First-principles data

When the (1 1 0) surface plane of Li3SbO4 (P2/c) (7.6 Å film) is calculated with HSE, the ionisation energy is 5.57 eV.
When the (0 1 0) surface plane of La2ZnIrO6 (P21/c) (8.6 Å film) is calculated with HSE, the ionisation energy is 5.32 eV.